First-principles data

Formula; Space group; Case; Method; Result
IrO(OH); Pnma; -; r2SCAN+rVV10; "density 10.80 g/cm³; cohesive energy 4.71 eV/atom"
Au₄ZrO₄; C2/c; -; r²SCAN; "density 10.96 g/cm³; energy above competing phases 199 meV/atom; cohesive energy 4.52 eV/atom"
NbCuSiSb; P2; -; r2SCAN+rVV10; "density 6.85 g/cm³; energy above competing phases 83 meV/atom; cohesive energy 4.95 eV/atom; states at Fermi level 0.27 per eV per atom"
SF₄; P-42₁m; nonmagnetic calculation; r2SCAN+rVV10; "density 2.39 g/cm³; cohesive energy 3.09 eV/atom"